Simulation summary

Compound; Case; Theory; Remark; Average bond length for the stretching mode [Å]
α-cristobalite SiO2(101) surface with 4.9 single silanol groups per nm²; "band of the Si-O stretch of OH bonded to Si (mixed with the motion of the slab's own bonds; bend of OH bonded to Si; 7 modes per cell) at the reacting site after the step O-H* + RuCpEt(CO)2 → O-Ru(C5H5)(CO)2* + C2H6, simulation cell of 1.6 nm²"; rev-vdW-DF2; the product may have lower forms; 1.643
H–Si(100)(2×1) with one Si–H bond per dimer atom; "band of the symmetric B-Cl stretch of Cl bonded to B (mixed with the Si-B stretch of B bonded to two Cl and Si; the higher in wavenumber of 2 such; one mode per cell) at the reacting site after the step Si-H* + BCl3 → Si-BCl2* + HCl, simulation cell of 1.2 nm²"; GGA-PBEsol; the product may have lower forms; 1.748
bare α-Al2O3(0001) slab; "band of the antisymmetric C-H stretch of CH3 bonded to N (mixed with the antisymmetric C-H stretch of CH3 bonded to Si; the higher in wavenumber of 2 such; 2 modes per cell) at the reacting site after the step SiMe2(NMe2)2 → SiMe2(NMe2)* + NMe2*, simulation cell of 1.4 nm²"; GGA-PBEsol; "other bonds also changed, which the equation doesn't show; the product may have lower forms"; 1.102
hydroxylated monoclinic HfO2(001), with 7.6 bridging OH per nm²; "band of the Hf-O stretch of OH bonded to two Hf (mixed with the antisymmetric Hf-O stretch of O bonded to three Hf; bend of OH bonded to two Hf; one mode per cell) at the reacting site before the step O-H* + (O)2HfCl2* → (O)3HfCl* + HCl (earlier: HfCl4 binds at O-H and loses Cl as HCl, then the grafted group loses Cl as HCl to another O-H; one surface proton had also moved), 1.1 nm² cell"; rev-vdW-DF2; -; 2.125